Calculated properties

## tetragonal SnBiO$_{2}$Cl (No. 107)
rev-vdW-DF2 results
Hill-averaged shear modulus G$_{H}$: 26.91 GPa
Young's modulus E in the Hill approximation: 67.74 GPa
elastic stiffness constant C$_{11}$: 113.0 GPa
elastic stiffness constant C$_{12}$: 72.55 GPa
elastic stiffness constant C$_{13}$: 26.10 GPa

## KGeP (P63mc)
PBEsol+D3 results
mean atomic volume: 24.1 Å³/atom

## orthorhombic RhCu$_{2}$Al$_{3}$ (No. 65)
r2SCAN meta-GGA results
electron-phonon resistivity at 300 K: 8.7 μΩ cm

## orthorhombic TaAlPt$_{3}$ (No. 63)
r2SCAN meta-GGA results
mean atomic volume: 15.7 Å³/atom